Calculated properties

- Pd(001) coating on TiO2-terminated SrTiO3(001): r2SCAN+rVV10 equilibrium interfacial distance d_0 2.15 Å
- Sn(100) coating on Li3PO4(110): r2SCAN+rVV10 equilibrium interfacial distance d_0 2.85 Å